First-principles data

r²SCAN gives a hydrogen interstitial in CoSi (space group P2$_1$3, no. 198) (p(H$_2$) = 1 bar, compound formation neglected) (remark: not checked against measurements) a log10 of the solubility in H atoms per host atom (100 °C) of -16.0, a log10 of the solubility in H atoms per host atom (400 °C) of -10.6 and a log10 of the solubility in H atoms per host atom (800 °C) of -8.1.